DFT results

[DFT-PBEsol] Zr₃PbO₇ [P2₁/m], N_O (site 6 of 7), 1 in 28 (remark: doubtful: the moment doesn't fit the electron count, so bands are partly filled on this k-mesh): cell spin magnetic moment = 0.556 μB, largest local magnetic moment (spin contribution) = 0.060 μB
[vdW-DF] CdBa₂Se₂F₂ [P4̄m2], v_Ba⁰, 28-atom cell (remark: doubtful): cell spin magnetic moment = 0.010 μB, largest local magnetic moment (spin contribution) = 0.002 μB
[DFT (LDA)] In3GaSe4 [P-6m2], Sb substituting for Se (site 1 of 4), 1 in 24 (remark: doubtful): cell spin magnetic moment = 0.005 μB, largest local magnetic moment (spin contribution) = 0.000 μB
[DFT-r2SCAN] Ta₂Mn₂O₇ [C2/m], Hf_Ta, 1 in 6 (remark: not the ground state): cell spin magnetic moment = 29 μB, largest local magnetic moment (spin contribution) = 4.320 μB
[PBEsol+D3(BJ)] chalcopyrite copper aluminum diselenide [I4̄2d], Te_Al, 10% Te: cell spin magnetic moment = 1 μB, largest local magnetic moment (spin contribution) = 0.325 μB
[WC] NiBa₃O₄ [R3̄c], Cs_Ba, 1 in 12: cell spin magnetic moment = 9 μB, largest local magnetic moment (spin contribution) = 1.385 μB
[DFT (LDA)] AlIn₂P₃ [Pm], Pᵢ⁰, 24-atom cell (remark: doubtful): cell spin magnetic moment = 0.109 μB, largest local magnetic moment (spin contribution) = 0.053 μB
[r2SCAN+D3(BJ)] ordered MoS₁.₂₅Te₀.₇₅ [Pm], Mo_Te⁰ (site 1 of 3), 24-atom cell: cell spin magnetic moment = 2 μB, largest local magnetic moment (spin contribution) = 1.848 μB
[DFT-PBEsol] CaOBr, Se_Br in a sheet, 1 in 8: cell spin magnetic moment = 1 μB, largest local magnetic moment (spin contribution) = 0.640 μB
[DFT-r2SCAN] Al₂Bi₂BaO₇ [R32], Ge_Bi, 1 in 8: cell spin magnetic moment = 1 μB, largest local magnetic moment (spin contribution) = 0.120 μB
[DFT-PBEsol] ordered MgS₀.₂₅Te₀.₇₅ [Pmn2₁], Ga_Mg (site 3 of 3), 1 in 16: cell spin magnetic moment = 0.926 μB, largest local magnetic moment (spin contribution) = 0.202 μB
[r2SCAN+D3(BJ)-ATM] RhKCs₂F₆ [Fm3̄m], v_Cs⁰, 40-atom cell: cell spin magnetic moment = 1 μB, largest local magnetic moment (spin contribution) = 0.168 μB